initially clean Cu(111) after adsorption of 27.3 F atoms per nm², 0.66 nm² slab cell | r2SCAN+rVV10 (remark: a rebuilt layer, which a real surface needn't reach; from a provisional projection) | pre-modification mean ICOHP of intact back bonds to Cu for lifted surface Cu coordinated by 5 added F -0.92 eV | mean ICOHP of unbroken backbonds to Cu after surface modification (lifted surface Cu bound to 5 of the added F atoms) -0.04 eV